Formula  Symmetry  Case  measured  Functional  Result
GaLaGe  P-3m1, trigonal  -  -  r²SCAN  E_f -0.85 eV per atom
Y3BiO4I4  P4mm  -  -  r2SCAN+rVV10  shear modulus 24.7 GPa; elastic modulus 60.5 GPa
Mo2O5  C2/m, monoclinic  -  -  r2SCAN+U  mean atomic volume 14.9 A^3/atom
CuK2Br2Cl2  Cmmm, orthorhombic  -  -  r2SCAN linear response, Monte Carlo  antiferromagnetic ordering temperature T_N from linear-response exchange parameters 32 K
Be9B2C4  R3m  -  -  r2SCAN+rVV10  net magnetic moment μ 0.00 Bohr magnetons per atom
GaLi3  Fm-3m, cubic  -  -  r²SCAN  ρ_calc 2.36 g/cc; E_hull (compound itself excluded from the hull) 27 meV atom⁻¹; cohesive energy Ec 2.11 eV per atom; electronic DOS g(EF) 0.37 per eV per atom
SbNH3Cl5  Cm, monoclinic  -  -  optB86b-vdW  mean atomic volume 23.2 A^3/atom
tetragonal perovskite MnCaO3  -  -  -  r²SCAN  ρ_calc 4.64 g/cc; E_hull (compound itself excluded from the hull) 18 meV atom⁻¹; cohesive energy Ec 5.37 eV per atom
CaNaP  P4/nmm, tetragonal  -  -  PBE  net magnetic moment μ 0.00 Bohr magnetons per atom
Cr2RbAsSe2  P-6m2, hexagonal  transition: Néel  -  r2SCAN+rVV10 fit to orders, mean field  MFA antiferromagnetic transition temperature T_N by energy-mapping analysis 735 K
Cu2B2CS2  I4/m  no spin  -  PBE  E_f -0.06 eV per atom
SrSiO3  P-1, triclinic  -  SrSiO3 (monoclinic, C2/c): density 3.65 g/cm³  r²SCAN  ρ_calc 3.84 g/cc; E_hull (compound itself excluded from the hull) 16 meV atom⁻¹; cohesive energy Ec 6.25 eV per atom